Simulation summary

According to rVV10, ordered ReS0.5Se1.5 in #2 has a formation energy from the elements of -0.41 eV/atom.

According to MS0, neutral O in an interstitial position (O_i) in L12 CrNi3 (Cr-rich limit, 32-atom supercell) (remark: doubtful: it includes the strain energy of another functional's geometry) has a formation energy E_f of 1.37 eV.

At the SCAN level, a substitutional Bi impurity at the S site (Bi_S) (site 2 of 3) in TiS3 in #11 (1 out of 24) (remark: doubtful: it includes the strain energy of another functional's geometry) shows a substitution energy E_sub of 1.87 eV.

At the DFT-PBEsol level, a (001)-oriented film of Fe2Pt (thickness of about 11 Å, with substitution of the outermost Fe by Cu) shows a largest local spin magnetic moment μ_spin of 2.855 μ_B.

At the HLE17 level, Cs2NaScH6(110) surface in #225 (12.5 Å slab) shows a computed bandgap of 3.32 eV.

At the hybrid DFT (HSE06) level, neutral Al on the In site (Al_In) (site 5 of 5) in In5AlP5As in #8 (cell size N_atoms = 36) shows a computed largest Eg near the Fermi energy of 1.585 eV and a computed gap between the highest occupied and lowest unoccupied levels of 1.585 eV.

According to BLYP+D3, CdIn2GeN4 in I-42m has a V/N of 15.3 Å³ per atom.

At the PET-OMat-S (machine-learned potential) level, SrAuZn3 in #107 shows a V/N of 21.5 Å³ per atom.

According to AM05, a 2D form of Hf2SiAsTe2 (remark: doubtful) has a work function Φ of 4.25 eV.

At the DFT (r2SCAN) level, C substituting for P (8-fold site) in La2Cu2P3 in P-1 (1 in 12) shows a unit-cell parameter a of 4.045 Å, a cell parameter along the b axis of 7.918 Å, a c-axis lattice parameter of 9.303 Å, a mean dopant-site bond length (CN = 2) of 2.025 Å and a ΔV/V (per-atom volumes) of -1.556 %.

At the DFT (r2SCAN) level, Pt5Cu6Zn in #71 shows an electronic density of states near the Fermi level (within about 0.4 eV) of 0.567 states/eV per atom.

At the DFT (r2SCAN) level, a substitutional Cd impurity at the In site (Cd_In) (site 4 of 5) in ordered In0.875Ga0.125As in #8 (14.3% Cd-doped) shows a unit-cell parameter a of 14.81 Å, a cell parameter along the b axis of 8.510 Å, a c-axis lattice parameter of 7.426 Å, a mean dopant-site bond length (CN = 4) of 2.619 Å and a ΔV/V (per-atom volumes) of -0.346 %.

According to HISS, fluorite-type RaF2 has a Voigt–Reuss–Hill shear modulus of 23.57 GPa, a Young's modulus (Voigt–Reuss–Hill average) of 61.97 GPa, an elastic stiffness constant C11 of 85.07 GPa, an elastic stiffness constant C12 of 41.05 GPa, an elastic stiffness constant C44 of 24.67 GPa and a Poisson's ratio νH in the Hill approximation of 0.315.

At the hybrid DFT (HSE06) level, Nb4AlGeC2(11-20) surface in #187 (6.3 Å slab) shows a computed bandgap of 0.00 eV.

According to hybrid DFT (HSE06), a substitutional P impurity at the O site (P_O) (site 2 of 3) in CaSeO3 in #14 (1 out of 24) has a unit-cell parameter a of 6.553 Å, a cell parameter along the b axis of 6.912 Å, a c-axis lattice parameter of 8.286 Å, a mean shortest interatomic distance from the doping site of 2.169 Å and a ΔV/V (per-atom volumes) of 4.989 %.

At the hybrid DFT (HSE06) level, HfRhPdSn(110) surface in #216 (9.2 Å slab) shows a computed bandgap of 0.00 eV.

According to DFT-PBEsol, a neutral N interstitial (N_i) in Sc4InGaN2 in #187 (32-atom supercell, elemental reference states) has a formation energy E_f of -0.60 eV.

According to DFT-PBEsol, Ba2CaFeO6 in #225 has a magnetization M of 0.40 Bohr magnetons per atom.

At the DFT-PBEsol level, GaAlPAs(11-20) surface in #156 (5.9 Å slab) shows a surface energy per unit area of 0.80 J m⁻².

According to r2SCAN+rVV10, a substitutional Sn impurity at the Si site (Sn_Si) (site 3 of 5) in Ge2Si5C5 in #156 (1 out of 20) has an electronic density of states near the Fermi level (within about 0.4 eV) of 0.110 states/eV per atom.

According to hybrid DFT (HSE06), the (110) surface of Pb3Se2Te in P2/m (7.6 Å film) has an average nearest-neighbour interatomic distance of 2.869 Å, a film thickness (nucleus to nucleus) of 7.154 Å and a shortest interatomic distance of 2.783 Å.

At the DFT (LDA) level, Ir3Rh5Co8 in P3m1 shows an electronic density of states near the Fermi level (within about 0.4 eV) of 1.291 states/eV per atom, a spin polarisation near the Fermi level of -16.00 % and a largest local spin magnetic moment μ_spin of 1.675 μ_B.

According to DFT (LDA), Sc5Co2In4(100) surface in #55 (7.5 Å slab) has a work function Φ of 3.89 eV.

According to N12, a substitutional Lu impurity at the Gd site (Lu_Gd) (site 1 of 3) in B-type Gd2O3 (1 out of 12) (remark: doubtful: it includes the strain energy of another functional's geometry) has a substitution energy E_sub of -0.05 eV.

At the r2SCAN+D3(BJ)-ATM level, the (101) surface of U3Si in I4/mcm (9.7 Å film) shows an electronic density of states near the Fermi level (within about 0.2 eV) of 2.230 states/eV per atom.

At the DFT-PBEsol level, MgZn2V2O8 in #12 shows an incompressibility of 127 GPa.

According to DFT-PBEsol, Al2InB3P3Sb3 in #157 has a formation energy from the elements of 0.01 eV/atom.

At the HSE06+D3(BJ) level, a neutral vacancy on the As sublattice (V_As) in Sb3AsTe3 in #12 (42-atom supercell, elemental reference states) (remark: doubtful: it includes the strain energy of another functional's geometry) shows a formation energy E_f of 2.17 eV.

At the rVV10 level, a 2D form of HfZrVS6 in #149 (thickness of 2 layers) shows an electronic density of states near the Fermi level (within about 0.2 eV) of 0.526 states/eV per atom, a spin polarisation near the Fermi level of 99.83 % and a largest local spin magnetic moment μ_spin of 1.042 μ_B.

At the DFT (r2SCAN) level, Hf4In2BN(10-10) surface in #164 (14.4 Å slab) shows a surface energy per unit area of 2.31 J m⁻².

At the HSE06+BSE level, a 2D form of SiP in #166 (thickness of 2 layers) shows a lowest direct exciton binding energy of 0.351 eV and an energy of the first bright exciton of 2.445 eV.

At the DFT (r2SCAN) level, RhPt3Cu12 in #123 shows a formation energy from the elements of -0.11 eV/atom.